Computed values

## bare Ru(0001), HfCl4 adsorbed on a full inhibitor layer of CF3C2H4SH (bound by CF3C2H4SH → C3H4SF3* + ½ H2; 5.7 per nm²), 1.57 nm² cell
rev-vdW-DF2//r2SCAN+rVV10 results
remark: not checked against measurements
molecular adsorption energy, E(surface + molecule) − E(surface) − E(molecule): -0.25 eV

## bare Cu(111), triethylaluminium adsorbed on a full inhibitor layer of butanethiol (bound by BuSH → C4H9S* + ½ H2; 6.1 per nm²), 1.48 nm² cell
optB88-vdW//r2SCAN+rVV10 results
remark: not checked against measurements
molecular adsorption energy, E(surface + molecule) − E(surface) − E(molecule): -0.68 eV

## amorphous SiO2 with 4.1 OH per nm², tricarbonyl(trimethylenemethane)ruthenium adsorbed on a full inhibitor layer of octylphosphonic acid (bound by OctPO3H2 + OH* → PC8H18O3* + H2O; 4.1 per nm²), less one molecule per cell,, 1.45 nm² cell
r2SCAN+rVV10 results
remark: not checked against measurements; one patch of a glass that a learned potential made; the reference layer relaxed to a lower form; the slab has a lower form
molecular adsorption energy, E(surface + molecule) − E(surface) − E(molecule): -0.56 eV

## amorphous HfO$_2$ film surface with an areal OH density of 6.7/nm², reaction C3H4F3S* → C3H3F3 + S* + H* at a full inhibitor layer of CF3C2H4SH (bound by CF3C2H4SH + OH* → C3H4SF3* + H2O; 3.3 per nm²), cell footprint 1.19 nm²
r2SCAN+rVV10 results
remark: one patch of a glass that a learned potential made
d$_{TS}$(H–O) of the bond formed in the reaction: 1.05 Å
S–C separation at the saddle point for the bond that breaks: 2.26 Å
C–H separation at the saddle point for the bond that breaks: 1.67 Å
lower bound on the imaginary frequency of the transition state: 286 1/cm